First-principles data

| compound | case | method | remark | result |
|---|---|---|---|---|
| pristine Mo(110) | band of the antisymmetric deformation of CH3 bonded to Mo and Si (the higher in wavenumber of 2 such; 2 modes per cell) at the reacting site before the step Cl* + SiMe3* → SiMe3Cl (earlier: SiMe3Cl dissociates at its bond to Cl), 1.1 nm² per periodic cell | PBEsol | such values missed their lab check in r2SCAN+rVV10 | intensity-weighted centroid of the harmonic frequencies 1403 cm-1 |
| α-cristobalite SiO2(101) with 4.9 single silanols per nm² | band of the O-H stretch of hydrogen-bonded OH bonded to Hf and Si (one mode per cell) at the reacting site after the step O-HfCl3* + H2O2 → O-HfCl2(OOH)* + HCl (earlier: HfCl4 binds at O-H and loses Cl as HCl), 1.6 nm² cell | r²SCAN+rVV10 | such values missed their lab check in r2SCAN+rVV10; the product may have lower forms | ω_harm 3496 cm-1; harmonic frequency with H replaced by D 2548 cm-1 |